RPBE predicts that an ordered alloy with Ru on 1 of 16 Mo sites in molybdenum in Im$\bar{3}$m (charge-neutral Mo$_{15}$Ru cell with Pm-3m symmetry, uniaxial tensile loading along [100], all other stress components relaxed to zero) has a true stress at 12.5% tensile strain of 23.6 GPa, a true stress at 13.8% tensile strain of 22.8 GPa and a true stress at 15% tensile strain of 21.2 GPa.

PBEsol ΔSCF on r2SCAN geometries predicts that C on O's site next to Ga on Zr's site in monoclinic ZrO2 in P21/c (charge +1, on the O site with 3 Zr at 2.05 to 2.16 Å, atom: Ga with 1 C at 1.89 Å and 4 O at 1.93 to 2.04 Å, part of the defect) (remark: such values missed their lab check, which had only other elements) has a ΔE$_B$(Ga 2p) relative to Ga_Zr (q = -1) of -0.24 eV.

r2SCAN+rVV10//rev-vdW-DF2 gives CH$_3$NCH$_2$* → CH$_3$NCH* + H* on Ni(111) (remark: the same calculation in rev-vdW-DF2 missed its lab check) a forward barrier E$_a$,fwd, referenced to the adsorbed reactant of 0.16 eV and a transition-state energy referenced to the vapor-phase reactant of -1.35 eV.

DD-RSH-CAM gives interstitial Zn in GaAl3P4 in P-43m (an ordered alloy) (remark: the guest may have taken a host atom's site) a d$_{NN}$(Zn–P) at q = 0 of 2.26 angstrom.

HSE06 predicts that vanadium substituting for cadmium in CdMg$_3$Te$_4$ in P$\bar{4}$3m (ordered phase of the alloy) (remark: this method missed its lab check on levels) has a ZPL (e⁻ capture at q = +1) of 1.84 eV, a lattice relaxation energy for electron capture by the +1 charge state of 0.36 eV, an average phonon energy ⟨ħω⟩ for electron trapping at a defect of charge +1 of 24 meV, a Huang–Rhys factor S (lower bound, electron capture, q = +1) of 15.3, a classical energy barrier to non-radiative electron capture by the defect in charge state +1 of 1.49 eV and a photoluminescence peak energy for radiative recombination of a conduction-band electron with the defect in charge state +1 of 1.47 eV.

PBEsol on HSE06 geometries gives the P$_\text{N}$-Li$_\text{Ga}$ associate in wurtzite gallium nitride (charge -1, spin 1/2, about C3v symmetry, nucleus: Ga with 4 N at 1.89 to 1.97 Å, 3.62 Å from the atom with the most spin, mean of 6 alike) (remark: the isotropic part lacks core polarization) an isotropic hyperfine parameter a(⁶⁹Ga) of -14.6 MHz and a b(⁶⁹Ga) (axial hf term, A∥ = a + 2b) of 0.33 MHz.

PBEsol gives a single Mo atom adsorbed at the B step edge (triangular microfacet) of Ti(0001) (remark: the same calculation in r2SCAN+rVV10 missed its lab check on barriers; the adatom is metastable, as it's lower once it enters or rearranges the surface; it may sink or react before it hops; the program warned about an electronic state) an upper-terrace diffusion barrier (hopping) of 0.166 eV, a barrier to adatom hopping along the ascending step edge, on the lower terrace side of 0.364 eV, an Ehrlich–Schwoebel barrier for hopping (step-descent saddle energy minus terrace saddle energy) of 0.786 eV, a descent saddle-point energy for the exchange mechanism, relative to the upper-edge adsorption site of 0.014 eV and a step-edge (Ehrlich–Schwoebel) barrier for interlayer exchange, descent saddle minus terrace saddle of -1.092 eV.

HSE06-D3(BJ)//r2SCAN+rVV10 gives the reaction Ga(OiPr)2* + F* + iPrOH(g) → Ga(OiPr)3* + HF(g) at a top Ga atom (originally bonded to 5 F) on fivefold site on the (01$\bar{1}$2) surface of GaF$_3$ (periodic surface cell, 2.01 nm² in area) (remark: not checked against measurements; a state is an ion pair, not a neutral adsorbed molecule; a state may be metastable) a reaction energy of ligand uptake of 0.23 eV.